## FeTi2S4 (space group C2/m), (001) surface, 5.1 Å film
DFT (PBE) results
remark: doubtful
density of states within about 0.2 eV of the Fermi level: 0.682 states/eV per atom

## C11b NbSi<sub>2</sub> (space group I4/mmm, tetragonal), (100) slab, t<sub>film</sub> = 4.9 Å
DFT (r2SCAN) results
remark: doubtful
density of states within about 0.2 eV of the Fermi level: 0.493 states/eV per atom

## TiSi2, (001) film, about 9 Å thick
DFT (PBE) results
density of states within about 0.2 eV of the Fermi level: 0.774 states/eV per atom

## RuGeO<sub>4</sub> (space group Cmmm, orthorhombic)
DFT (PBEsol) results
density of states within about 0.2 eV of the Fermi level: 0.521 states/eV per atom
shear modulus (Hill average): 111.2 GPa
Young's modulus (Hill average): 289.4 GPa
Poisson's ratio (Hill average): 0.302
longitudinal speed of sound in a polycrystal: 7.717 km/s
transverse speed of sound in a polycrystal: 4.112 km/s

## Mn<sub>3</sub>FeTe<sub>4</sub> (space group P-3m1, trigonal), (10-10) slab, t<sub>film</sub> = 7.1 Å
optB88-vdW results
density of states within about 0.2 eV of the Fermi level: 0.813 states/eV per atom
spin polarisation near the Fermi level: 1.75 %
largest spin moment on one atom: 3.757 μB

## ThCr2Si2-type BaPd2As2 (space group I4/mmm), (100) surface, 8.9 Å film
DFT (PBEsol) results
density of states within about 0.2 eV of the Fermi level: 0.390 states/eV per atom

## CaF2-type NiSi<sub>2</sub>, (111) slab, t<sub>film</sub> = 9.3 Å
DFT (r2SCAN) results
density of states within about 0.2 eV of the Fermi level: 0.280 states/eV per atom

## TaNbC2 (space group P4/mmm), (110) surface, 4.4 Å film
DFT (r2SCAN) results
remark: doubtful
density of states within about 0.2 eV of the Fermi level: 0.370 states/eV per atom

## NiAl<sub>7</sub> (space group P-6m2, hexagonal)
DFT (r2SCAN) results
density of states within about 0.2 eV of the Fermi level: 0.360 states/eV per atom

## Si<sub>2</sub>CGe (space group P3m1, trigonal), (11-20) slab, t<sub>film</sub> = 3.5 Å
DFT (PBEsol) results
density of states within about 0.2 eV of the Fermi level: 0.180 states/eV per atom

## SnP (space group I4mm), (100) surface, 11.5 Å film
RPBE results
density of states within about 0.2 eV of the Fermi level: 0.263 states/eV per atom

## 1T-TaS2 (space group P-3m1), sheet, 4 layers
DFT (r2SCAN) results
density of states within about 0.2 eV of the Fermi level: 0.464 states/eV per atom

## Fe<sub>3</sub>CoB<sub>2</sub> (space group Fmm2, orthorhombic), (110) slab, t<sub>film</sub> = 3.6 Å
DFT (LDA) results
density of states within about 0.2 eV of the Fermi level: 0.968 states/eV per atom
spin polarisation near the Fermi level: -49.04 %
largest spin moment on one atom: 2.393 μB

## LiTlGe (space group P6<sub>3</sub>mc, hexagonal), (10-10) slab, t<sub>film</sub> = 11.7 Å
DFT (PBEsol) results
density of states within about 0.2 eV of the Fermi level: 0.234 states/eV per atom

## MnP-type NiSi (space group Pnma, orthorhombic)
DFT (PBE) results
density of states within about 0.2 eV of the Fermi level: 0.293 states/eV per atom

## Mo<sub>2</sub>N (space group R-3m, rhombohedral), (11-20) slab, t<sub>film</sub> = 5.8 Å
DFT (PBEsol) results
density of states within about 0.2 eV of the Fermi level: 0.728 states/eV per atom

## Ti2AlC MAX phase (space group P63/mmc)
WC results
density of states within about 0.2 eV of the Fermi level: 0.345 states/eV per atom

## Ag<sub>3</sub>Pd (space group Pm-3m, cubic), (111) slab, t<sub>film</sub> = 11.8 Å
RPBE results
remark: doubtful
density of states within about 0.2 eV of the Fermi level: 0.215 states/eV per atom

## CaAu<sub>2</sub>Cd, (110)-oriented film, thickness t ≈ 7 Å
WC results
remark: doubtful
density of states within about 0.2 eV of the Fermi level: 0.430 states/eV per atom

## Pt<sub>5</sub>PdSi<sub>3</sub> (space group C2, monoclinic), (100) slab, t<sub>film</sub> = 6.1 Å
DFT (PBE) results
density of states within about 0.2 eV of the Fermi level: 0.288 states/eV per atom

## Cu<sub>5</sub>Al (space group C2/m, monoclinic), (100) slab, t<sub>film</sub> = 19.0 Å
DFT (PBE) results
remark: doubtful
density of states within about 0.2 eV of the Fermi level: 0.303 states/eV per atom

## L10 IrV (space group P4/mmm, tetragonal), (110) slab, t<sub>film</sub> = 11.5 Å
DFT (PBEsol) results
density of states within about 0.2 eV of the Fermi level: 1.087 states/eV per atom

## FeNiB<sub>2</sub> (space group P2<sub>1</sub>/m, monoclinic), (010) slab, t<sub>film</sub> = 4.5 Å
DFT (PBEsol) results
remark: doubtful
density of states within about 0.2 eV of the Fermi level: 0.677 states/eV per atom

## In (space group P6<sub>3</sub>/mmc, hexagonal), (0001) slab, t<sub>film</sub> = 19.0 Å
PBEsol+SOC results
density of states within about 0.2 eV of the Fermi level: 0.491 states/eV per atom